Simulation summary

wurtzite GaN, Sb-on-Ga substitution, charge +2, atom: N with 1 Sb at 1.99 Å and 3 Ga at 2.01 to 2.02 Å, 2.0 Å from the defect | r²SCAN ΔSCF (remark: such values missed their lab check) | N 1s core-level binding energy shift from the defect-free crystal 1.63 eV | initial-state contribution to the N 1s core-level shift relative to the perfect crystal 1.77 eV | ΔE_B(N 1s) due to final-state effects (vs. the pristine host) -0.14 eV
Si3N4 on (001)-oriented Si, N atom (bonded to 1 H at 1.01 Å and 2 Si at 1.69 to 1.70 Å; 4.4 Å into the amorphous Si3N4 from the interface) in a stack | HSE06 ΔSCF (remark: atoms' shifts narrowly missed their lab check; one small model of the interface) | N 1s CLS vs. mean BE inside a-Si3N4 0.20 eV
adsorbate-free (111) surface of CoSi2 with Si/Co/Si as its top three atomic layers, N atom (bonded to 2 C and Sn) of intact adsorbed Sn(NMe2)4, at a coverage of 0.91/nm² | r²SCAN ΔSCF on r²SCAN+rVV10 geometries (remark: not checked against measurements; partly dissociated, with a bond stretched by over 18%; at best metastable, as a reacted form is lower; the hole is probably overscreened in this small cell; a charge-transfer final state, so the main line may lie higher) | vacuum-referenced N 1s binding-energy shift (using the adsorbate-free surface work function) relative to N bonded to 2 C and Sn in gaseous Sn(NMe2)4 0.10 eV | final-state (screening) part of the N 1s shift (relative to N bonded to 2 C and Sn in gaseous Sn(NMe2)4, after adding the adsorbate-free surface's work function) -1.75 eV
bare TiN(100) surface, N atom (in C2H6N; bonded to 2 C, and to Ti of the surface) of the adsorbed product of the step Hf(NMe2)4 → Hf(NMe2)3* + NMe2*, at a coverage of 0.86/nm² | RPBE ΔSCF on r²SCAN+rVV10 geometries (remark: not checked against measurements; the program warned about the relaxation's electronic state; the product may have lower forms; the hole is probably overscreened in this small cell) | N 1s XPS chemical shift vs. N bonded to 2 C and Hf in tetrakis(dimethylamido)hafnium vapor with the work function of the adsorbate-free surface added -2.32 eV
α-cristobalite SiO2(101) with 4.9 single silanols per nm², N atom (in a molecule with no bond to the surface; bonded to H and 2 C; donating an H bond to O) of intact adsorbed pyrrole, coverage 0.61 per nm² | PBEsol ΔSCF on r²SCAN+rVV10 geometries (remark: not checked against measurements) | core-level N 1s binding-energy shift (relative to N bonded to H and 2 C in gaseous pyrrole) -0.51 eV
β-N4Si3, H interstitial defect neighboring a Ti-on-Si substitution, charge -1, atom: N with 2 Si at 1.65 to 1.69 Å and 1 Ti at 1.91 Å, 1.9 Å from the defect | HSE06 ΔSCF on r²SCAN geometries (remark: such values missed their lab check) | N 1s core-level shift relative to the same site in the perfect crystal -1.79 eV | N 1s XPS chemical shift vs. the mean of all nitrogen sites in the defect-free crystal -1.69 eV
Mo(110), with half a layer of O in threefold hollows (2×1), N atom (bonded to N, and to 2 Mo of the surface) of intact adsorbed N2O, coverage 0.89 per nm² | RPBE ΔSCF on r²SCAN+rVV10 geometries (remark: not checked against measurements; at best metastable, as a reacted form is lower) | N 1s binding energy shift relative to N bonded to N in gas-phase N2O, after adding the work function of the adsorbate-free surface -6.09 eV
InGaZnO4 (amorphous, bare surface), N atom (bonded to 2 C and Si, and to Ga of the surface; one of 2 alike) of intact adsorbed SiH(NMe2)3, at a coverage of 0.86/nm² | PBEsol ΔSCF on r²SCAN+rVV10 geometries (remark: not checked against measurements; one small patch, and a learned potential made the glass; at best metastable, as a reacted form is lower; a bond of the surface opens) | N 1s binding energy shift with respect to N bound to 2 C and one Si in gaseous tris(dimethylamino)silane 1.18 eV
wurtzite AlN (P63mc), Ta-on-Al substitution, charge +2, atom: N with 1 Ta at 1.94 Å and 3 Al at 1.94 to 1.96 Å, 1.9 Å from the defect | PBEsol ΔSCF on r²SCAN geometries (remark: such values missed their lab check) | N 1s core-level binding energy shift from the defect-free crystal 1.68 eV
Ru(0001) slab with an ordered (2×2) overlayer of O adatoms in threefold hcp positions (¼ monolayer), N atom (bonded to 2 H and C, and to Ru of the surface; donating 2 H bonds to O) of intact adsorbed tBuNH2, at a coverage of 0.99/nm² | r²SCAN ΔSCF on r²SCAN+rVV10 geometries (remark: not checked against measurements) | core-level N 1s binding-energy shift (relative to N bonded to 2 H and C in gaseous tBuNH2, after adding the adsorbate-free surface's work function) -0.10 eV | initial-state part of the N 1s shift (relative to N bonded to 2 H and C in gaseous tBuNH2, after adding the adsorbate-free surface's work function) 2.77 eV | final-state (screening) part of the N 1s shift (relative to N bonded to 2 H and C in gaseous tBuNH2, after adding the adsorbate-free surface's work function) -2.87 eV
Si2N2O (Cmc21), F on O's site next to interstitial H, charge -2, atom: N with 3 Si at 1.69 to 1.90 Å, 2.4 Å from the defect | PBEsol ΔSCF on r²SCAN geometries (remark: such values missed their lab check) | N 1s core-level binding energy shift from the defect-free crystal -2.26 eV
hydroxylated monoclinic ZrO2(-111), with 4.5 bridging OH per nm², N atom (in C4H12NSi; bonded to 2 C and Si, and to Zr of the surface) of the adsorbed product of the step O-H* + SiH2(NEt2)2 → O-SiH2(NEt2)* + HNEt2, coverage 0.75 per nm² | PBEsol ΔSCF on r²SCAN+rVV10 geometries (remark: not checked against measurements; the product may have lower forms) | core-level N 1s binding-energy shift (relative to N bonded to 2 C and Si in gaseous SiH2(NEt2)2) -0.02 eV
hydroxylated (0001) slab of hexagonal La2O3 (OH coverage: 10.0 nm⁻²), N atom (in C9H17N2Zr; bonded to 2 C and Zr; accepting an H bond from O; one of 2 alike) of the adsorbed product of the step O-H* + ZrCp(NMe2)3 → O-Zr(C5H5)(NMe2)2* + HNMe2, at a coverage of 0.83/nm² | PBEsol ΔSCF on r²SCAN+rVV10 geometries (remark: not checked against measurements; one of several forms of this termination; the surface is metastable, as it has a lower form; the product may have lower forms; a little less sure, as it converged slowly) | nitrogen 1s binding energy minus that of nitrogen bonded to 2 carbon atoms and one zirconium atom in gaseous ZrCp(NMe2)3 -1.87 eV
bare α-Al2O3(0001), N atom (in C8H24N4Ta; bonded to 2 C and Ta, and to Al of the surface; one of 2 alike) of reacted Ta(NMe2)5 (split into C8H24N4Ta (on Al and O) and C2H6N (on Al)), coverage 0.73 per nm² | PBEsol ΔSCF on r²SCAN+rVV10 geometries (remark: not checked against measurements; other products may be lower) | core-level N 1s binding-energy shift (relative to N bonded to 2 C and Ta in gaseous Ta(NMe2)5, the mean over its unlike such atoms) 1.44 eV
rhombohedral AlLaO3, N-on-O substitution, charge +3, atom: N with 2 O at 1.46 to 1.51 Å, 1 Al at 1.83 Å and 2 La at 2.41 to 2.66 Å, part of the defect | HSE06 ΔSCF on r²SCAN geometries (remark: such values missed their lab check) | N 1s core-level shift with respect to N_O in the -1 charge state 6.93 eV
bare Cu(111) surface, N atom (bonded to 2 H and C, and to Cu of the surface) of intact adsorbed BuNH2, at a coverage of 1.14/nm² | RPBE ΔSCF on r²SCAN+rVV10 geometries (remark: not checked against measurements) | core-level N 1s binding-energy shift (relative to N bonded to 2 H and C in gaseous BuNH2, after adding the adsorbate-free surface's work function) -0.32 eV
SiO2/GaN (polar faces), N atom (bonded to 1 Si at 1.89 Å and 3 Ga at 1.92 to 2.06 Å; 3.0 Å from the defect's centre; 0.3 Å into the GaN from the interface at the N face (000-1) of GaN) at interstitial H (charge +1; 2.5 Å into the GaN from the interface at the N face (000-1) of GaN) in a stack | PBEsol ΔSCF on HSE06 geometries (remark: atoms' shifts narrowly missed their lab check; one small model of the interface) | change in the same atom's N 1s binding energy on introducing the defect 0.68 eV | initial-state term of ΔE_B(N 1s) relative to the same atom in the defect-free model 0.67 eV | N 1s chemical shift due to final-state effects, relative to the same atom in the defect-free system 0.01 eV
Al2O3 on Al0.25Ga0.75N(0001), N atom (bonded to 1 Al at 1.91 Å and 3 Ga at 1.95 to 2.11 Å; 3.1 Å from the defect's centre; 6.2 Å into the Al0.25Ga0.75N from the interface at the N face (000-1) of Al0.25Ga0.75N) at an N vacancy (charge -1; 6.1 Å into the Al0.25Ga0.75N from the interface at the N face (000-1) of Al0.25Ga0.75N) in a stack | PBEsol ΔSCF on HSE06 geometries (remark: atoms' shifts narrowly missed their lab check; one small model of the interface; the glass has partly ordered) | N 1s core-level shift relative to the mean binding energy inside defect-free Al0.25Ga0.75N -0.42 eV | ΔE_init(N 1s) relative to the mean binding energy inside defect-free Al0.25Ga0.75N -0.23 eV | final-state contribution to the N 1s binding-energy shift relative to the mean line inside defect-free Al0.25Ga0.75N -0.19 eV
monoclinic HfO2, N interstitial defect neighboring a Si-on-Hf substitution, charge +1, atom: N with 2 O at 1.42 to 1.49 Å, 1 Si at 1.80 Å and 2 Hf at 2.79 to 2.93 Å, part of the defect | HSE06 ΔSCF on r²SCAN geometries (remark: such values missed their lab check) | N 1s core-level shift with respect to N_O in the -1 charge state 6.22 eV
Si4O5N2 on (001)-oriented Si, N atom (bonded to 1 H at 1.01 Å and 2 Si at 1.71 to 1.73 Å; 4.6 Å into the amorphous Si4O5N2 from the interface) in a stack | r²SCAN ΔSCF on HSE06 geometries (remark: atoms' shifts narrowly missed their lab check; one small model of the interface) | N 1s CLS vs. mean BE inside a-Si4O5N2 0.52 eV
tungstenite (S2W) (P63/mmc), N-on-S substitution neighboring a Cl-on-S substitution, 2H polytype, at the measured lattice, charge 0, atom: N with 3 W at 2.00 to 2.01 Å, part of the defect | PBEsol ΔSCF on r²SCAN geometries (remark: such values missed their lab check) | N 1s core-level shift with respect to N_S in the -1 charge state 0.68 eV
coherently strained Al0.25Ga0.75N on GaN(0001), N atom (bonded to 1 H at 1.00 Å, 1 Al at 1.91 Å and 2 Ga at 1.97 Å; bonded to the added H; 3.9 Å into the Al0.25Ga0.75N from the interface at the N face (000-1) of GaN) at interstitial H (charge +1; 4.9 Å into the Al0.25Ga0.75N from the interface at the N face (000-1) of GaN) in a stack | r²SCAN ΔSCF on HSE06 geometries (remark: atoms' shifts narrowly missed their lab check; one small model of the interface; the alloy is an ordered stand-in; includes this model's interface dipole) | N 1s core-level shift relative to the mean binding energy inside defect-free GaN 1.25 eV
C (Fd-3m), N on C's site next to a vacancy of C, charge +1, atom: N with 3 C at 1.48 Å, part of the defect | r²SCAN ΔSCF (remark: such values missed their lab check) | N 1s core-level shift with respect to N_C in the +1 charge state -3.21 eV | initial-state contribution to the N 1s core-level shift relative to substitutional N on the C site in charge state +1 -3.82 eV | core-hole screening contribution to the N 1s binding-energy shift with respect to substitutional N_C with charge +1 0.61 eV
c-BN, B monovacancy neighboring a C-on-N substitution, charge -2, atom: N with 3 B at 1.47 to 1.49 Å, 1.7 Å from the defect | PBEsol ΔSCF on r²SCAN geometries (remark: such values missed their lab check) | N 1s core-level binding energy shift from the defect-free crystal -3.53 eV